- Sr3SiSe (space group P3m1, No. 156), at 4 gigapascals: r²SCANh calculated smallest direct gap 1.222 eV
- Cu2InGaS4 (space group I-4): PBE+D3(BJ) calculated smallest direct gap 0.417 eV
- AlGaIn6N8 (space group P3m1, No. 156), -1.5% (0001) biaxial strain: DFT (LDA) calculated smallest direct gap 0.440 eV
- ordered WSe1.5Te0.5, 2D form, isotropic in-plane strain of +1.6%: DFT (PBE) calculated smallest direct gap 1.250 eV
- ordered Hf0.25Zr0.75O2 (space group I-42m, No. 121): rVV10 calculated smallest direct gap 4.229 eV
- Zn2BaPAs (space group P3m1, No. 156): HSE06@PBE calculated smallest direct gap 1.243 eV
- CdZnNbVO7 (space group P1), -3% biaxial strain in the (001) plane: PBEsol0 calculated smallest direct gap 5.199 eV
- Nb2Pb2O7 (space group Fd-3m, No. 227): DFT (PBEsol) calculated smallest direct gap 1.139 eV